{"formula": "monoclinic Cu3AgCd2Si2S4Te4", "sg": "C2", "xc": "LDA", "remark": "doubtful: the gap is so narrow that the bands may be inverted", "electron band mass [mₑ]": 0.13}
{"formula": "orthorhombic Cs2Ag2HfSe4", "sg": "C222", "xc": "SCAN", "electron band mass [mₑ]": 0.34}
{"formula": "hexagonal Na3LiGa4C4", "sg": "P-6m2", "xc": "r²SCAN", "remark": "doubtful: the gap is so narrow that the bands may be inverted", "electron band mass [mₑ]": 0.37}
{"formula": "Pb4H6Cl10Si4", "sg": "P-1", "xc": "GLLB-SC", "electron band mass [mₑ]": 1.51}